formula; case; method; remark; result
the reaction cyclo[CCCHCHCH]* → CCHCHCHC* on Ru(10-11); -; RPBE//rev-vdW-DF2; not checked against measurements; Δ_rE for separately adsorbed species -0.99 eV
amorphous ZrSiO4 network; reaction Zr-O + H2O → Zr-OH + H-O of one molecule with one Zr-O bond, one bond chosen for a low-lying TS, d(Zr–O) = 2.09 Å, ∠Zr–O–Zr = 98° and 149° from this bond, 5 O on the attacked Zr, 3 Zr on the leaving O; r2SCAN on r2SCAN+rVV10 geometries; "the same calculation in r2SCAN+rVV10 missed its lab check on reaction energies; a learned potential made the glass; other bonds change too; the search is unsure in glasses with a metal; the attacked bond doesn't fully break"; energy change on reaction, starting from the free gas and the gas-free glass (negative when favoured) -1.09 eV
amorphous SiO2 with 4.1 OH/nm²; "reaction O-H* + WCl5 → O-WCl4* + HCl at a full inhibitor layer of bis(dimethylamino)dimethylsilane (bound by SiMe2(NMe2)2 + H* → SiC4H12N* + C2H7N; 2.1 per nm²), in-plane cell area 1.45 nm²"; optB88-vdW//r2SCAN+rVV10; "not checked against measurements; one patch of a glass that a learned potential made; the slab has a lower form"; "reaction energy from the separated reactants to the adsorbed products -0.23 eV; reaction energy between isolated reactants and isolated products 0.20 eV"
AlH(CH3)2Cl* + RuCl3* -> Ru(CH3)Cl3* + AlH(CH3)Cl* on Al-terminated RuAl (100); -; RPBE//rev-vdW-DF2; "this method puts whole depositions too far uphill; a bond is so stretched that an adsorbate may be little more than its pieces"; Δ_rE for separately adsorbed species -0.24 eV
OH-covered bixbyite In2O3(111), bridging OH site density 3.4 per nm²; "reaction O-H* + O-InMe2* → (O)2InMe* + CH4 (later ligand exchange; following O-H* + InMe3 → O-InMe2* + CH4; the grafted In is bonded to one O and one OH of the surface), in-plane supercell area 1.78 nm²"; r2SCAN+rVV10; not checked against measurements; "energy change of reaction, final state = separated products 0.82 eV; reaction energy to the separated products at the best site found 0.59 eV; energy change of reaction up to the adsorbed products 0.63 eV; desorption energy E_des (gaseous product) 0.19 eV"
the reaction CCHCC* → CHC* + C2* on Co(0001); -; RPBE//rev-vdW-DF2; not checked against measurements; Δ_rE for separately adsorbed species 0.28 eV
amorphous HfO2 with 6.7 OH/nm²; "reaction O-H* + Hf(NMe2)4 → O-Hf(NMe2)3* + HNMe2 (Hf(NMe2)4 = tetrakis(dimethylamido)hafnium) at a full inhibitor layer of acetylacetone (enol) (bound by Hacac + OH* → C5H7O2* + H2O; 3.3 per nm²), in-plane cell area 1.19 nm²"; optB88-vdW//r2SCAN+rVV10; "not checked against measurements; a surface atom is drawn up, over an unknown barrier; one patch of a glass that a learned potential made"; "reaction energy from the separated reactants to the adsorbed products 0.05 eV; reaction energy between isolated reactants and isolated products 0.29 eV"
surface reaction CH3CHO* → CH3CO* + H* on the Ni-terminated δ-Ni2Si(100) surface (axes b < a < c); -; RPBE//rev-vdW-DF2; not checked against measurements; Δ_rE for separately adsorbed species -0.09 eV
elementary step Ta(CH3)3Cl2* + * → Ta(CH3)3Cl* + Cl* on Al3Ta(110) with Al termination; -; r2SCAN+rVV10//rev-vdW-DF2; "this method puts whole depositions too far uphill; an adsorbed state has a lower form, perhaps behind a barrier"; Δ_rE for separately adsorbed species -1.84 eV
reaction HI* → H* + I* on Al/Ni-terminated NiAl(110) precovered with 10.7 O per nm²; slab cell with a surface area of 0.94 nm²; r2SCAN+rVV10//rev-vdW-DF2; "not checked against measurements; the surface itself rearranges; an adsorbed state may be short-lived"; Δ_rE for separately adsorbed species -1.74 eV
the reaction SiBr3* → SiBr2* + Br* on Mo(110); -; RPBE//rev-vdW-DF2; not checked against measurements; Δ_rE for separately adsorbed species -2.12 eV
bond scission of adsorbed RhO(CH2CHCH2) that gives Rh(CH2CHCH2)* and O* on rhodium (211); -; r2SCAN+rVV10//rev-vdW-DF2; "this method puts whole depositions too far uphill; the slab's lower magnetic state isn't used"; Δ_rE for separately adsorbed species -0.03 eV
reaction acac* → CH3C(CH)O* + CH3CO* on Cu(111); acac: acetylacetonate; rev-vdW-DF2; not checked against measurements; Δ_rE for separately adsorbed species 1.10 eV
the reaction SiClF2* → SiF2* + Cl* on Si-terminated C54-TiSi2(111); -; r2SCAN+rVV10//rev-vdW-DF2; not checked against measurements; Δ_rE for separately adsorbed species 0.24 eV
Al(C2H5)3Cl + RhCl2 → Al(C2H5)2Cl + Rh(C2H5)Cl2 reaction with all species adsorbed on Al/Rh-terminated RhAl(110); -; optB88-vdW//rev-vdW-DF2; this method puts whole depositions too far uphill; Δ_rE for separately adsorbed species -0.62 eV
*CH3CHC → *CH2CHC + *H on the Al/Sc-terminated Al3Sc(111) facet; -; r2SCAN+rVV10//rev-vdW-DF2; not checked against measurements; Δ_rE for separately adsorbed species 0.24 eV